First-principles data

- isolated HfO2(010) slab of 6 cation layers cleaved from the bulk polar orthorhombic Pmn21 phase, reference cell for hkl: 3.4 × 5.1 × 3.8 Å, adsorbate loading per face: 1 H2O per 26 Å²: one-shot HSE06 on r2SCAN+rVV10 orbitals and geometries (remark: this method missed its lab check; sensitive to the arrangement of H; the k-mesh can miss a band edge) ionisation energy (from the bulk band edge, mean of both faces) 7.56 eV
- Pca2_1 Hf0.5Zr0.5O2 (101) slab in vacuum (8 cation layers), polar c axis, layer-by-layer Hf/Zr ordering, 3 adsorbed HCl per face per 37 Å² surface unit cell: one-shot HSE06 on r2SCAN+rVV10 orbitals and geometries (remark: not checked against measurements; it may have no barrier to the lower form; sensitive to the arrangement of H; only metastable; the k-mesh can miss a band edge) ionisation energy (polarization's positive face) 7.71 eV, ionisation energy (polarization's negative face) 8.20 eV, electron affinity (polarization's positive face) 3.84 eV, electron affinity (polarization's negative face) 4.33 eV, theoretical band gap (counting any surface states) 3.9 eV
- Pca2_1 ZrO2 (010) slab in vacuum (6 cation layers), polar axis along c, 2×1 cell, no passivation, 2 Zr replaced by Gd with 1 vacant O site(s) per 54 Å² cell, dopants in the middle layers: one-shot HSE06 on r2SCAN+rVV10 orbitals and geometries (remark: not checked against measurements; the doped film is only metastable; the k-mesh can miss a band edge; 4f levels left out) ionisation energy (face with the higher vacuum level) 8.76 eV, ionisation energy (face with the lower vacuum level) 8.65 eV, electron affinity (face with the higher vacuum level) 3.99 eV, electron affinity (face with the lower vacuum level) 3.88 eV, theoretical band gap (counting any surface states) 4.8 eV